According to r2SCAN+rVV10, the reaction O-H* + Mo(PhEt)2 → O-Mo(PhEt)(PhEt·H)* (Mo(PhEt)2 = bis(ethylbenzene)molybdenum) at a full inhibitor layer of trimethoxy(propyl)silane (bound by Si(nPr)(OMe)3 + H* → SiC5H13O2* + CH4O; 2.8 per nm²) on amorphous SiO2 film surface with an areal OH density of 4.1/nm² (1.45 nm² surface unit cell) (remark: an unconfirmed saddle; one patch of a glass that a learned potential made; the slab has a lower form) has a Bader charge of the reacting O atom at the transition state of -1.44 e, a Bader charge of the reacting H atom at the transition state of 0.11 e, a Bader charge of the reacting Mo atom at the transition state of 1.22 e and a Bader charge of the reacting C atom at the transition state of -0.07 e.